Simulation summary

2H-MoSe$_2$:Re (P63/mmc, [Re] = 6.7×10²⁰ cm⁻³, 4.17% of Mo sites), layered bulk, neutral dopants in a periodic supercell, undoped r2SCAN+rVV10 lattice parameters, without SOC
functional: HSE06 on r2SCAN+rVV10 geometries
remark: this method missed its lab check
optical effective mass of the undoped host in the rigid-band approximation at the same electron concentration: 0.623 mₑ
unscreened intraband plasma energy ħω_p of the dopant-free host with the Fermi level rigidly shifted to the same electron density: 1.22 eV

S-doped GaP (F-43m, 6.25% of P sites substituted, 1.5×10²¹ cm⁻³), without spin-orbit coupling, periodic arrangement of neutral dopant atoms, undoped bulk r2SCAN cell dimensions
functional: HSE06 on r2SCAN geometries
remark: this method missed its lab check
optical effective mass of the undoped host in the rigid-band approximation at the same electron concentration: 0.411 mₑ
unscreened intraband plasma energy ħω_p of the dopant-free host with the Fermi level rigidly shifted to the same electron density: 2.28 eV

2H-MoSe$_2$:Ti (P63/mmc, [Ti] = 6.7×10²⁰ cm⁻³, 4.17% of Mo sites), layered bulk, neutral dopants in a periodic supercell, undoped r2SCAN+rVV10 lattice parameters, without SOC
functional: LAK on r2SCAN+rVV10 geometries
remark: the same calculation in HSE06 missed its lab check; the sampled k-points may miss some valleys
optical effective mass for the same hole doping modelled by a uniform neutralising background instead of dopants: 0.993 mₑ
unscreened plasmon energy of the undoped host at matched hole density in a homogeneous neutralizing background: 1.37 eV

2H-MoS$_2$:P (P63/mmc, [P] = 5.8×10²⁰ cm⁻³, 1.56% of S sites), layered bulk, neutral dopants in a periodic supercell, undoped r2SCAN+rVV10 lattice parameters, without SOC
functional: HSE06 on r2SCAN+rVV10 geometries
remark: this method missed its lab check
Drude effective mass for an equal density of holes in the rigid bands of the undoped host: 0.790 mₑ
unscreened Drude plasma frequency of the pure host with equivalent rigid-band hole doping: 1.00 eV